Computed values

r²SCAN gives TaTiCu6S8 (P-4m2, #115) an EFG tensor eigenvalue Vzz for Ti of -0.04 ×10²¹ V/m², an EFG asymmetry parameter η at the Ti site of 0.00, a magnitude of the Ti quadrupole coupling constant of 0.250 MHz, a highest pure quadrupole resonance frequency of titanium of 0.054 MHz, an EFG tensor eigenvalue Vzz for Ta of 0.24 ×10²¹ V/m² and an EFG asymmetry parameter η at the Ta site of 0.00.

r²SCAN gives MnCr3 (Immm, #71) a reflectivity at 450 nm of 46 %, a reflectivity at 550 nm of 40 %, a reflectivity at 633 nm of 42 % and a reflectivity at 650 nm of 43 %.

r²SCAN predicts that Ti2FeRh (Fm-3m) has a distance between the nearest titanium and iron atoms of 2.64 Å and a distance between the nearest titanium and rhodium atoms of 2.64 Å.

r²SCAN predicts that Ga3Ir4Ti (Pmma, #51) has a theoretical band-gap energy of 0.00 eV.

r²SCAN gives Rb2Cd3(SO4)3(OH)2·2H2O (Cmc21) an electron effective mass of 0.58 m_0.

r2SCAN+rVV10 predicts that Be2ICl3 (Cm) has a splitting of the top two valence bands of 0.42 eV.

r²SCAN predicts that AlAgMg (Pnma, #62) has an EFG tensor eigenvalue Vzz for Al of 0.81 ×10²¹ V/m², an EFG asymmetry parameter η at the Al site of 0.92, a magnitude of the Al quadrupole coupling constant of 2.88 MHz and a highest pure quadrupole resonance frequency of aluminum of 0.771 MHz.

r²SCAN predicts that Pt4La3Ge2 (C2/m, #12) has a distance between the nearest platinum and germanium atoms of 2.45 Å and a distance between the nearest lanthanum and platinum atoms of 3.17 Å.

r²SCAN gives Al9Ni4Y11 (Cmmm, #65) an EFG tensor eigenvalue Vzz for Ni of 7.36 ×10²¹ V/m², an EFG asymmetry parameter η at the Ni site of 0.61, a magnitude of the Ni quadrupole coupling constant of 28.8 MHz and a highest pure quadrupole resonance frequency of nickel of 15.3 MHz.

r2SCAN shifted to the HSE06 gap predicts that Cs3Bi(AsO4)2 (P-3m1) has a direct absorption onset at α = 1 μm⁻¹ of 5.08 eV, a theoretical onset energy in excess of the band gap Eg of 1.02 eV, a direct absorption onset at α = 10 μm⁻¹ of 5.36 eV, a direct absorption coefficient at 589 nm of 0.00 per μm and a theoretical maximum power conversion efficiency of a 0.5 μm thick solar cell from direct absorption of 0.0 %.

r2SCAN shifted to the HSE06 gap predicts that Tl2PbRh2O6 (C2/m) has a zero-frequency electronic refractive index of 2.89, a high-frequency dielectric constant of 8.35, a RI at 589 nm of 3.93, a long-wavelength refractive-index anisotropy of 0.555, a double refraction for 589 nm light of 1.704 and a direct absorption onset at α = 1 μm⁻¹ of 1.97 eV.

r²SCAN gives KSr2Ta3O10 (P4/mmm) an E_form of -3.17 eV per atom.

r2SCAN+rVV10 predicts that C14H12F2O8Zn (C2/c) has an average net Bader charge per Zn atom of 1.41 e, an average net Bader charge per H atom of 0.38 e, an average net Bader charge per C atom of 0.39 e, an average net Bader charge per O atom of -1.25 e and an average net Bader charge per F atom of -0.70 e.

r²SCAN gives Au3CuY3 (Imm2, #44) a CIELAB lightness L* of 85, a CIELAB a* of -8, a colour coordinate b* of 20 and a chroma C* of 21.

r2SCAN+rVV10 predicts that Sr2TeS (R-3m) has a first-order pressure coefficient of the electronic gap of -63.3 meV/GPa, a theoretical band gap volume deformation potential of 2.79 eV, a theoretical direct-gap volume deformation potential aV of 2.03 eV and a bulk modulus under hydrostatic loading of 44.0 GPa.

r2SCAN+U gives CoBiCaO5 (P2_1/c, #14) an effective mass of electrons at an angle of 6° to [101] of 1.1 m_0, an electron mass parallel to the b-axis of 1.5 m_0 and an effective mass of electrons at an angle of 15° to [10−1] of 1.7 m_0.

r2SCAN+rVV10 gives V4AlTe8 (F-43m, #216) an E_form of -0.54 eV per atom.

r²SCAN gives ordered Pt3In0.5Ga0.5 (P4/mmm, #123) an average net Bader charge per Pt atom of -0.36 e, an average net Bader charge per In atom of 1.14 e and an average net Bader charge per Ga atom of 1.00 e.

r²SCAN predicts that UPb2Li3S6 (C2/m, #12) has an average net Bader charge per Li atom of 0.91 e, an average net Bader charge per Pb atom of 1.09 e, an average net Bader charge per U atom of 2.16 e and an average net Bader charge per S atom of -1.18 e.

r2SCAN+U shifted to the HSE06 gap gives Sr2FeNpO6 (P21/c) a zero-frequency electronic refractive index of 2.21, a high-frequency dielectric constant of 4.87, a RI at 589 nm of 2.41, a long-wavelength refractive-index anisotropy of 0.066, a double refraction for 589 nm light of 0.180 and a direct absorption onset at α = 1 μm⁻¹ of 2.29 eV.

r²SCAN gives Ba5SrAg6 (Cmmm) an E_form of -0.23 eV per atom.

r²SCAN predicts that Zn2Au3Pd4 (C2/m, #12) has a volume of 15.5 Å^3/atom.

r2SCAN+rVV10 predicts that Ba(H2PO2)2 (Ccce) has an electron effective mass along [001] of 0.67 m_0, an electron mass parallel to the b-axis of 0.71 m_0 and a me* along a of 1.1 m_0.

r²SCAN predicts that VCuO3 (Cm, #8) has a magnitude of the V quadrupole coupling constant of 4.80 MHz and a highest pure quadrupole resonance frequency of vanadium of 0.931 MHz.